Calculations on the (010) surface of MoAg in P21/m (8.2 Å film) with DFT (PBEsol) yield a WF of 4.55 eV. Calculations on the (0001) surface plane of D019 WCo3 in P6_3/mmc, #194 (thickness t = 4.0 Å) with DFT (PBE) yield a WF of 4.69 eV. Calculations on B substituting for C in CsCNS in Pnma (12.5% B) with DFT (PBEsol) yield a total spin moment m_s of the cell of 1 μ_B and a maximum atom-resolved spin moment of 0.352 μ_B. With r²SCAN+rVV10, we obtain for ordered Si0.5Sn0.5 in R-3m, #166 (remark: doubtful) a density of electronic states g(E) within roughly 0.4 eV on either side of the Fermi level of 0.192 states/eV per atom. Calculations on the (110) surface plane of germanium diselenide in I-42d, #122 (thickness t = 8.5 Å) with DFT (PBE) yield a conduction band minimum below the vacuum level of 4.62 eV. With DFT (PBE), we obtain for W_{Al}^0 (site 5 of 5) in ordered W0.5Mo0.5Al5 in P312, #149 (36-atom supercell, referenced to the pure elements) an energy of formation of 1.28 eV. With DFT (PBE), we obtain for a 2D sheet of Bi3SbTe6 an ionization potential of 5.10 eV. With HSE03, we obtain for Al_{Si} (site 3 of 3) in HfSiC2 in P3m1, #156 (1 out of 9) a calculated width of the largest electronic gap close to E_F of 1.099 eV and a calculated E_LUMO − E_HOMO of 0.000 eV.